First-principles data

Within rev-vdW-DF2, CFO adsorbed on Ir(100) is found to have a net Bader charge on the adsorbate of -0.37 e, a work function change on adsorption (one adsorbate per 1.19 nm²) of 0.10 eV and a highest harmonic wavenumber of the adsorbate of 1409 cm-1. Within r2SCAN+rVV10, EtOH adsorbed on AlN(0001), with OH on three in four of the top Al atoms and H2O on the rest (coverage 1.00 per nm², intact) (remark: the slab has an unscreened polarization field; the surface is metastable, as it has a lower form) is found to have a net Bader charge on the adsorbate of 0.00 e and a vacuum level shift on adsorption of -0.37 eV. Within rev-vdW-DF2, CH3CHOH adsorbed on Ru(0001) precovered with 3.1 Me-amd per nm² (1.59 nm² cell, Me-amd: N,N'-dimethylacetamidinate) is found to have a net Bader charge on the adsorbate of -0.34 e, a work function change on adsorption of 0.06 eV and a highest harmonic wavenumber of the adsorbate of 3137 cm-1. methanol vapor adsorbed on unpassivated Ag(111) (coverage 0.87 per nm², intact) was studied in r2SCAN+rVV10, where its net Bader charge on the adsorbate equals -0.01 e and its work function change on adsorption equals -0.48 eV. Within r2SCAN+rVV10, HNMe2 adsorbed on fluorinated hexagonal La2O3(0001), with 15.0 F per nm² (coverage 0.83 per nm², intact) (remark: one of several forms of this termination; the surface is metastable, as it has a lower form) is found to have a net Bader charge on the adsorbate of 0.09 e and a vacuum level shift on adsorption of -0.72 eV. SiH3N(CH3)2 adsorbed on Si-terminated C54-TiSi2(111) precovered with 8.8 Si per nm² (1.36 nm² cell) was studied in rev-vdW-DF2, where its net Bader charge on the adsorbate equals -0.02 e, its work function change on adsorption equals -1.12 eV and its highest harmonic wavenumber of the adsorbate equals 3019 cm-1. Within rev-vdW-DF2, Rh(CH2CHCH2)(CO)2 on Al/Rh-terminated RhAl(110) in the presence of preadsorbed CH2CHCH2 (2.0 × 10¹⁴ cm⁻²) (1.01 nm² cell) is found to have a net Bader charge on the adsorbate of -1.28 e, a work function change on adsorption of 0.25 eV and a highest harmonic wavenumber of the adsorbate of 3133 cm-1. CoH(PF3)4 adsorbed on the Si-terminated (111) face of CoSi2 after preadsorption of 2.7 N(CH3)2 species per nm² (1.49 nm² cell) was studied in rev-vdW-DF2, where its net Bader charge on the adsorbate equals -0.20 e, its work function change on adsorption equals 0.36 eV and its highest harmonic wavenumber of the adsorbate equals 1802 cm-1. acetylacetone (enol) adsorbed on α-cristobalite SiO2(101) with 4.9 Si-H per nm² (coverage 0.61 per nm², intact) was studied in r2SCAN+rVV10 (remark: at best metastable, as a reacted form is lower in r2SCAN+rVV10), where its net Bader charge on the adsorbate equals 0.00 e and its vacuum level shift on adsorption equals -0.29 eV. H2 adsorbed on Si-terminated Mo3Si(110) precovered with 14.8 Si per nm² (1.35 nm² cell) was studied in rev-vdW-DF2 (remark: the layer has a lower arrangement that the search missed), where its net Bader charge on the adsorbate equals -0.01 e, its work function change on adsorption equals 0.00 eV and its highest harmonic wavenumber of the adsorbate equals 4261 cm-1. Within rev-vdW-DF2, AlCpI adsorbed on Al/Cu-terminated θ-CuAl2(101) (remark: some starts fell apart, so it may be short-lived) is found to have a net Bader charge on the adsorbate of 0.11 e, a work function change on adsorption (one adsorbate per 1.41 nm²) of -0.39 eV and a highest harmonic wavenumber of the adsorbate of 3133 cm-1. NF3 adsorbed on Si(111)-(1×1)-Cl with monolayer Cl termination of the top Si atoms (coverage 0.87 per nm², intact) was studied in r2SCAN+rVV10, where its net Bader charge on the adsorbate equals -0.01 e and its vacuum level shift on adsorption equals -0.08 eV. Within r2SCAN+rVV10, Sn(NMe2)4 adsorbed on bare β-Si3N4(0001) (coverage 0.67 per nm², intact) (remark: the surface is metastable, as it has a lower form) is found to have a net Bader charge on the adsorbate of -0.22 e and a vacuum level shift on adsorption of -1.62 eV. Within rev-vdW-DF2, Rh(hfac)(CO)2 adsorbed on Rh(211) precovered with 4.5 Si per nm² (1.78 nm² cell, hfac: hexafluoroacetylacetonate) is found to have a net Bader charge on the adsorbate of -2.43 e, a work function change on adsorption of 0.40 eV and a highest harmonic wavenumber of the adsorbate of 2996 cm-1. Within rev-vdW-DF2, AlH(CH3) adsorbed on Al-terminated γ-TiAl(110) precovered with 4.4 N(CH3)2 per nm² (1.37 nm² cell) (remark: the layer rearranges into a higher form than its reference, and a lower one may exist) is found to have a net Bader charge on the adsorbate of -0.15 e, a work function change on adsorption of 0.00 eV and a highest harmonic wavenumber of the adsorbate of 2988 cm-1. SiH2CH3 on silicon-terminated tetragonal WSi2(112) with a pre-existing CO coverage of 9.6 per nm² (1.24 nm² cell) was studied in rev-vdW-DF2 (remark: the surface itself rearranges; the layer rearranges into a lower form than its reference; the layer has a lower arrangement that the search missed; the search may have missed a lower arrangement of the layer; may include a further rebuilding of the surface; the layer is metastable), where its net Bader charge on the adsorbate equals 0.42 e, its work function change on adsorption equals -0.46 eV and its highest harmonic wavenumber of the adsorbate equals 3048 cm-1. Within r2SCAN+rVV10, (CH3)3SiCl adsorbed on the clean TiC(100) surface (coverage 0.82 per nm², intact) (remark: at best metastable, as a reacted form is lower in r2SCAN+rVV10) is found to have a net Bader charge on the adsorbate of -0.05 e and a work function change on adsorption of -0.68 eV. the HCN adsorbate on the Al3Sc(111) slab with mixed Al–Sc termination and a pre-existing N adlayer of 12.1 atoms/nm² (1.16 nm² cell) was studied in rev-vdW-DF2 (remark: the surface itself rearranges; the layer has a lower arrangement that the search missed; may include a further rebuilding of the surface), where its net Bader charge on the adsorbate equals -2.87 e, its work function change on adsorption equals -1.00 eV and its highest harmonic wavenumber of the adsorbate equals 2883 cm-1. Co(CO)4 on the Al/Co-terminated CoAl(110) surface at an initial Co adatom coverage of 17.6 nm⁻² (0.91 nm² cell) was studied in rev-vdW-DF2 (remark: an adsorbed state may be short-lived; it may split as it lands), where its net Bader charge on the adsorbate equals -1.53 e, its work function change on adsorption equals 0.55 eV and its highest harmonic wavenumber of the adsorbate equals 2038 cm-1. Ru(CO)5 adsorbed on the Al-terminated (100) face of RuAl after preadsorption of 3.1 CH3CH(CH2)CH3 species per nm² (1.61 nm² cell) was studied in rev-vdW-DF2, where its net Bader charge on the adsorbate equals -3.95 e, its work function change on adsorption equals 0.51 eV and its highest harmonic wavenumber of the adsorbate equals 2031 cm-1. Within rev-vdW-DF2, Al(N(CH3)2)Cl on the Al-terminated NiAl(100) surface is found to have a net Bader charge on the adsorbate of -0.68 e, a work function change on adsorption (one adsorbate per 1.0 nm²) of 0.29 eV and a highest harmonic wavenumber of the adsorbate of 3000 cm-1. Within rev-vdW-DF2, AlI3 adsorbed on Al-terminated Al3Ti(110) precovered with 6.4 I per nm² (1.4 nm² cell) (remark: the layer rearranges into a higher form than its reference, and a lower one may exist; an adsorbed state may be short-lived; it may split as it lands; the layer has a lower arrangement that the search missed) is found to have a net Bader charge on the adsorbate of -0.78 e, a work function change on adsorption of 0.10 eV and a highest harmonic wavenumber of the adsorbate of 286 cm-1. SiH3CH3 adsorbate on RuSi(110) in the CsCl structure, terminated by both Ru and Si, carrying 12.3 preadsorbed F per nm² (0.97 nm² cell) was studied in rev-vdW-DF2 (remark: the surface itself rearranges; the layer rearranges into a lower form than its reference; an adsorbed state may be short-lived; it may split as it lands; the layer has a lower arrangement that the search missed; may include a further rebuilding of the surface), where its net Bader charge on the adsorbate equals 0.33 e, its work function change on adsorption equals -0.80 eV and its highest harmonic wavenumber of the adsorbate equals 3107 cm-1. Within r2SCAN+rVV10, AlMe2(OiPr) adsorbed on chlorinated monoclinic HfO2(-111), with 2.3 terminal Cl and 6.9 bridging Cl per nm² (coverage 0.76 per nm², intact) is found to have a net Bader charge on the adsorbate of 0.03 e and a vacuum level shift on adsorption of 0.16 eV. Within r2SCAN+rVV10, GaMe3 adsorbed on fluorinated bixbyite Y2O3(111), with 9.3 F per nm² (coverage 0.52 per nm², intact) (remark: one of several forms of this termination) is found to have a net Bader charge on the adsorbate of -0.08 e and a vacuum level shift on adsorption of 0.28 eV. pyridine adsorbed on amorphous Ta2O5 with 4.7 OH per nm² (coverage 0.79 per nm², intact) was studied in r2SCAN+rVV10 (remark: distant slab atoms move, so it may depend on the cell's size; one small patch, and a learned potential made the glass; the surface is metastable, as it has a lower form), where its net Bader charge on the adsorbate equals 0.12 e and its vacuum level shift on adsorption equals -0.05 eV. Within r2SCAN+rVV10, the H2 + bare rutile TiO2(110) system (coverage 0.87 per nm², intact) is found to have a net Bader charge on the adsorbate of 0.02 e and a vacuum level shift on adsorption of -0.12 eV. Within rev-vdW-DF2, SiH3 adsorbed on Si-terminated MnP-type RhSi(011) (axes b < a < c) precovered with 12.6 Si per nm² (1.58 nm² cell) (remark: the search may have missed a lower arrangement of the layer) is found to have a net Bader charge on the adsorbate of 0.09 e, a work function change on adsorption of -0.07 eV and a highest harmonic wavenumber of the adsorbate of 2153 cm-1.